{"formula": "β-Si3N4(0001) surface with 6.0 OH/nm² and 6.0 NH/nm²", "case": "ordered monolayer of the silanetriol C7H10O3Si (O-H* + R-Si(OH)3 → O-Si(OH)2R* + H2O, R = benzyl), molecules packed at 4 per nm², 2 to a cell", "xc": "r2SCAN+rVV10 on rev-vdW-DF2 geometries", "remark": "this kind of calculation missed its lab check; such changes were mostly too negative; the silanes aren't cross-linked", "work function change upon coating (vacuum level shift, no band bending) [eV]": -1.16}
{"formula": "pristine (111) facet of Al", "case": "ordered monolayer of the alcohol C4H10O (R-OH → RO* + ½ H2, R = butyl), molecules packed at 3.63 per nm², 1 to a cell", "xc": "BEEF-vdW on rev-vdW-DF2 geometries", "remark": "this kind of calculation missed its lab check; such changes were mostly too negative; a thicker slab binds a little more weakly", "ΔΦ [eV]": -1.38}
{"formula": "bare Cu(110)", "case": "ordered monolayer of the amine C10H6F17N (R-NH2 → RNH2*, R = 1H,1H,2H,2H-perfluorodecyl), 3.19 molecules per nm², 2 per cell", "xc": "BEEF-vdW on rev-vdW-DF2 geometries", "remark": "this kind of calculation missed its lab check; such changes were mostly too negative; a thicker slab binds a little more weakly", "ΔΦ [eV]": -1.01}
{"formula": "bare Ir(111)", "case": "ordered monolayer of the carboxylic acid C12H22O2 (R-COOH → RCOO* + ½ H2, R = undec-10-enyl), 3.93 molecules per nm², 1 per cell", "xc": "BEEF-vdW on rev-vdW-DF2 geometries", "remark": "this kind of calculation missed its lab check; such changes were mostly too negative", "ΔΦ [eV]": -1.63}
{"formula": "bare tetragonal SrTiO3(001), TiO2-ended", "case": "ordered monolayer of the sulfonic acid C6H6O3S (R-SO3H → RSO3* + H*, R = phenyl, H* on a surface anion), molecules packed at 4.95 per nm², 3 to a cell", "xc": "optB88-vdW on rev-vdW-DF2 geometries", "remark": "this kind of calculation missed its lab check; such changes were mostly too negative", "work function change upon coating (vacuum level shift, no band bending) [eV]": -0.91}
{"formula": "pristine (110) face of NiAl", "case": "ordered monolayer of the thiol C7H8S (R-SH → RS* + ½ H2, R = benzyl), molecules packed at 4.33 per nm², 2 to a cell", "xc": "rev-vdW-DF2", "remark": "this kind of calculation missed its lab check; such changes were mostly too negative", "ΔΦ [eV]": -1.37}
{"formula": "hydroxylated monoclinic-phase ZrO2 (-111), bridging OH density 4.5 per nm²", "case": "ordered monolayer of the silanetriol C6H8O3Si (O-H* + R-Si(OH)3 → O-Si(OH)2R* + H2O, R = phenyl), molecules packed at 2.25 per nm², 1 to a cell", "xc": "r2SCAN+rVV10 on rev-vdW-DF2 geometries", "remark": "this kind of calculation missed its lab check; such changes were mostly too negative; the silanes aren't cross-linked; protons moved, so the layer isn't quite the equation's product; includes a rearrangement of the surface", "work function change upon coating (vacuum level shift, no band bending) [eV]": -0.59}
{"formula": "pristine (111) facet of Rh", "case": "ordered monolayer of the amine C8H19N (R-NH2 → RNH2*, R = octyl), molecules packed at 5.36 per nm², 1 to a cell", "xc": "rev-vdW-DF2", "remark": "this kind of calculation missed its lab check; such changes were mostly too negative", "ΔΦ [eV]": -3.38}
{"formula": "pristine (0001) facet of Ru", "case": "ordered monolayer of C6H6O (R-OH → RO* + ½ H2, R = phenyl), molecules packed at 3.97 per nm², 2 to a cell", "xc": "optB88-vdW on rev-vdW-DF2 geometries", "remark": "this kind of calculation missed its lab check; such changes were mostly too negative; noisy by about 0.05 eV; a ring has leant over, and binds through its carbons", "ΔΦ [eV]": -0.96}
{"formula": "pristine (111) facet of Au", "case": "ordered monolayer of the amine C18H39N (R-NH2 → RNH2*, R = octadecyl), molecules packed at 3.92 per nm², 2 to a cell", "xc": "r2SCAN+rVV10 on rev-vdW-DF2 geometries", "remark": "this kind of calculation missed its lab check; such changes were mostly too negative; without the herringbone reconstruction; not every molecule is bonded to the surface", "ΔΦ [eV]": -2.06}
{"formula": "uncovered (110) surface of TiO2 with the rutile structure", "case": "ordered monolayer of the thiol C11H24S (R-SH → RS* + H*, R = undecyl, H* on a surface anion), molecules packed at 3.49 per nm², 2 to a cell", "xc": "BEEF-vdW on rev-vdW-DF2 geometries", "remark": "this kind of calculation missed its lab check; sensitive to the slab's thickness; such changes were mostly too negative; protons moved, so the layer isn't quite the equation's product", "work function change upon coating (vacuum level shift, no band bending) [eV]": -1.17}
{"formula": "bare AlN(10-10)", "case": "ordered monolayer of the phosphonic acid C12H11O3P (R-PO(OH)2 → RPO3H* + H*, R = biphenyl-4-yl, H* on a surface anion), 4.32 molecules per nm², 2 per cell", "xc": "r2SCAN+rVV10 on rev-vdW-DF2 geometries", "remark": "this kind of calculation missed its lab check; such changes were mostly too negative; protons moved, so the layer isn't quite the equation's product; the molecules pull a cation off the surface, and may etch it", "work function change upon coating (vacuum level shift, no band bending) [eV]": -1.42}